Calculations on a surface Hf atom (bonded to 5 O and F, and to O of the adsorbate; 3.3 Å below the adsorbate-free surface's top heavy atom) beside reacted HCOOH (split into CHO2 (on Hf) and H (on O)) on amorphous HfO2 with 6.7 F atoms/nm² (adsorption density 0.84 nm⁻²) with r²SCAN+rVV10 (remark: one small patch, and a learned potential made the glass; the surface is metastable, as it has a lower form; other products may be lower) yield a shortest bond length Hf-O of 2.04 Å, a longest bond length Hf-O of 2.67 Å, a bond length Hf-F of 2.12 Å and a bond length Hf-O (to the adsorbate) of 2.15 Å.